Formula; Symmetry; Functional; Result
Zr4N3; I4/mmm; PBEsol; "density of states within about 0.2 eV of the Fermi level 0.485 states/eV per atom; shear modulus (Hill average) 106.1 GPa; Young's modulus (Hill average) 274.4 GPa; elastic constant C11 361.7 GPa; elastic constant C12 192.5 GPa; elastic constant C13 122.9 GPa"
W2TaCN2; #8; SevenNet-0 (machine-learned potential); "shear modulus (Hill average) 114.5 GPa; Young's modulus (Hill average) 308.0 GPa; Poisson's ratio (Hill average) 0.345; longitudinal speed of sound in a polycrystal 5.625 km/s; transverse speed of sound in a polycrystal 2.738 km/s; elastic Debye temperature 416.1 K"